Task: estimate the MACE-MPA-0+D3(BJ) (machine-learned potential) result for the copper magnesium indium selenide Cu<sub>2</sub>MgIn<sub>2</sub>Se<sub>5</sub> (Cm, #8).
Answer: bulk modulus 57 GPa